Calculated properties

MnFeAgAl3 in No. 139 | DFT-HSE06 (remark: doubtful) | formation energy referenced to the P4/mmm phases of Fe2AgAl3 and Mn2AgAl3 -52.28 meV atom⁻¹